DFT results

HSE06 run on Al4Sc3YN8 (Cm), neutral missing Sc atom (v_{Sc}) (site 2 of 3), 64-atom cell, from the pure elements (remark: doubtful: it includes the strain energy of another functional's geometry) finished: ΔEf = 10.5 eV
HSE06 run on Pd2Pt9Ti (P4/mmm), neutral missing Pt atom (v_{Pt}) (site 1 of 4), 24-atom cell, from the pure elements (remark: doubtful: it includes the strain energy of another functional's geometry) finished: ΔEf = 1.7 eV
r2SCAN run on Y3O (P6_322), neutral native O interstitial (O_{i}), 24-atom cell, Y-rich finished: ΔEf = -0.1 eV
HSE06 run on In2CdSiAs4 (I-42m), neutral antisite Cd on the In sublattice (Cd_{In}), 32-atom cell, from the pure elements (remark: doubtful: it includes the strain energy of another functional's geometry) finished: ΔEf = 1.2 eV
HSE06 run on barium yttrium manganese sulfide BaYMnS4 (P21/m), neutral Mn-on-Y antisite, 28-atom cell, from the pure elements (remark: doubtful: it includes the strain energy of another functional's geometry) finished: ΔEf = 4.5 eV
PBEsol run on SnLi2I4 (P-1), neutral native Li interstitial (Li_{i}), 35-atom cell, from the pure elements (remark: doubtful) finished: ΔEf = -0.5 eV
r2SCAN run on W2CrS4Se2 (P3m1), neutral S vacancy (site 3 of 4), 36-atom cell, from the pure elements (remark: doubtful: it includes the strain energy of another functional's geometry) finished: ΔEf = 3.5 eV
SevenNet-0 (machine-learned potential) run on ordered SnS0.2Te0.8 (C2/m), neutral missing Sn atom (v_{Sn}) (site 2 of 3), 30-atom cell, from the pure elements finished: ΔEf = 0.4 eV
PET-OMat-S (machine-learned potential) run on NbTi5C2N4 (P3m1), neutral missing Ti atom (v_{Ti}) (site 4 of 5), 48-atom cell, from the pure elements finished: ΔEf = 3.5 eV
PET-OMat-S (machine-learned potential) run on Zr3Al2Zn3N8 (Cm), neutral antisite Al on the Zr sublattice (Al_{Zr}) (site 1 of 2), 32-atom cell, from the pure elements finished: ΔEf = 1.5 eV
PBEsol run on Zn10YCa (Pmmm), neutral missing Zn atom (v_{Zn}) (site 2 of 5), 24-atom cell, from the pure elements finished: ΔEf = 1.1 eV
TM run on VNb3 (Fm-3m), neutral missing Nb atom (Va_{Nb}) (next to 4 Nb and 4 V), 32-atom cell, V-rich (remark: doubtful: it includes the strain energy of another functional's geometry) finished: ΔEf = 3.1 eV
HSE06 run on Sn2PtS6, neutral Sn vacancy in a sheet, 27-atom cell, from the pure elements finished: ΔEf = 5.0 eV
PBEsol run on Cr2PdTe4 (I4_1/amd), neutral antisite Te on the Cr sublattice (Te_{Cr}), 28-atom cell, from the pure elements finished: ΔEf = 1.0 eV
PBEsol run on ordered In0.2Ga0.2Al0.6P (Cm), neutral antisite Ga on the Al sublattice (Ga_{Al}) (site 1 of 3), 30-atom cell, from the pure elements finished: ΔEf = 0.4 eV
LDA run on Sn2Ti2Sc2O (I4/mmm), neutral interstitial N (N_{i}), 35-atom cell, from the pure elements (remark: doubtful: it includes the strain energy of another functional's geometry) finished: ΔEf = -2.1 eV
r²SCAN+D3(BJ)-ATM+SOC run on VTa3NbC5 (R3m), neutral V-on-Nb antisite, 40-atom cell, from the pure elements (remark: doubtful: it includes the strain energy of another functional's geometry) finished: ΔEf = 0.5 eV
r²SCAN+D4+SOC run on Sr10Si10O (C2/m), neutral interstitial N (N_{i}), 42-atom cell, from the pure elements (remark: doubtful: it includes the strain energy of another functional's geometry) finished: ΔEf = -1.4 eV
HSE06 run on MoW4Ta2 (Cm), neutral antisite Mo on the Ta sublattice (Mo_{Ta}) (next to 1 Mo, 2 Ta and 5 W), 28-atom cell, from the pure elements (remark: doubtful: it includes the strain energy of another functional's geometry) finished: ΔEf = 0.1 eV
r²SCAN+D4 run on Ba5Sr4Ca4 (P-1), neutral Ba interstitial, 26-atom cell, from the pure elements (remark: doubtful: it includes the strain energy of another functional's geometry) finished: ΔEf = 0.7 eV
HSE06 run on AlPd3Sc2 (P-3m1), neutral antisite Sc on the Pd sublattice (Sc_{Pd}) (next to 3 Al, 6 Pd and 5 Sc), 48-atom cell, from the pure elements (remark: doubtful: it includes the strain energy of another functional's geometry) finished: ΔEf = 2.4 eV
r2SCAN run on Mg5CaSe6 (C2/m), neutral missing Se atom (v_{Se}) (site 1 of 2), 36-atom cell, from the pure elements finished: ΔEf = 4.6 eV
N12 run on Mo2Ti3Si3 (Amm2), neutral missing Si atom (v_{Si}) (site 3 of 4), 32-atom cell, from the pure elements (remark: doubtful: it includes the strain energy of another functional's geometry) finished: ΔEf = 4.3 eV
HSE06 run on MoLa2LiO6 (P2_1/c), neutral missing Mo atom (v_{Mo}), 40-atom cell, from the pure elements finished: ΔEf = 7.8 eV
MACE-MPA-0 (machine-learned potential) run on palladium(II) oxide chloride (Pd2OCl2) (I4_1/amd), neutral missing Cl atom (v_{Cl}), 30-atom cell, from the pure elements (remark: doubtful) finished: ΔEf = 2.4 eV
HSE06+D3(BJ) run on Hf3SSeTe4 (P3m1), neutral missing Hf atom (v_{Hf}) (next to 3 S), 36-atom cell, from the pure elements (remark: doubtful: it includes the strain energy of another functional's geometry) finished: ΔEf = 5.5 eV
PBEsol run on TaSc2Ba3O9 (P-3m1), neutral antisite Ba on the Sc sublattice (Ba_{Sc}), 30-atom cell, from the pure elements finished: ΔEf = 5.7 eV
PBEsol run on Hf2NbC3 (P-3m1), neutral C vacancy (next to 3 Hf and 3 Nb), 24-atom cell, from the pure elements finished: ΔEf = 1.1 eV
HSE06 run on LuRbO2 (P6_3/mmc), neutral missing Lu atom (v_{Lu}), 32-atom cell, from the pure elements (remark: doubtful: it includes the strain energy of another functional's geometry) finished: ΔEf = 13.6 eV
r2SCAN run on CuZr5Sb3 (P6_3/mcm), neutral antisite Zr on the Cu sublattice (Zr_{Cu}), 36-atom cell, from the pure elements finished: ΔEf = 2.7 eV
r²SCAN+SOC run on Zn9Au2Ca3 (C2/m), neutral missing Zn atom (v_{Zn}) (9-fold site), 28-atom cell, from the pure elements (remark: doubtful: it includes the strain energy of another functional's geometry) finished: ΔEf = 0.8 eV
SCAN+rVV10 run on YFrO2 (P6_3/mmc), neutral missing Fr atom (v_{Fr}), 32-atom cell, from the pure elements (remark: doubtful: it includes the strain energy of another functional's geometry) finished: ΔEf = 2.7 eV